Simulation summary

orthorhombic Sc5Ge2Te2 [Cmce, No. 64] / r²SCAN / unit-cell parameter a: 14.31 Å / lattice parameter b: 7.413 Å / unit cell dimension c: 7.429 Å
tetragonal BeAg2SiTe4 [I-4, No. 82] / r²SCAN / unit-cell parameter a: 6.263 Å / unit cell dimension c: 11.45 Å
tetragonal TaCoCuAl intermetallic [P4mm, No. 99] / r²SCAN / unit-cell parameter a: 2.816 Å / unit cell dimension c: 6.620 Å / mass per unit volume: 10.45 g cm⁻³ / mean distance to the closest neighbouring atom: 2.508 Å / minimum atomic pair distance r_min: 2.431 Å
monoclinic Ag2HgSnSTe3 [Cm, No. 8], Ge_{Sn} center, 1 in 4 / r²SCAN / unit-cell parameter a: 8.813 Å / lattice parameter b: 8.964 Å / unit cell dimension c: 7.631 Å / mean dopant-site bond length (CN = 4): 2.540 Å / volumetric strain based on volume per atom: -1.356 %
tetragonal FeCoZn intermetallic [I4mm, No. 107] / r²SCAN / unit-cell parameter a: 2.946 Å / unit cell dimension c: 8.362 Å / mass per unit volume: 8.246 g cm⁻³ / mean distance to the closest neighbouring atom: 2.452 Å / minimum atomic pair distance r_min: 2.408 Å
tetragonal ZrPt6Sn intermetallic [P4/mmm, No. 123] / r²SCAN / unit-cell parameter a: 4.019 Å / unit cell dimension c: 8.073 Å
trigonal scandium tin antimonide Sc10Sn3Sb3 [P31m, No. 157], Al_{Sb} center, 1 in 9 / r²SCAN / unit-cell parameter a: 8.408 Å / unit cell dimension c: 6.025 Å / mean dopant-site bond length (CN = 11): 3.072 Å / volumetric strain based on volume per atom: -0.183 %
orthorhombic In2Ga2PAs3 [Amm2, No. 38], Pb_{In} center, 1 in 8 / r²SCAN / unit-cell parameter a: 4.121 Å / lattice parameter b: 8.284 Å / unit cell dimension c: 11.82 Å / mean dopant-site bond length (CN = 4): 2.739 Å / volumetric strain based on volume per atom: 1.545 %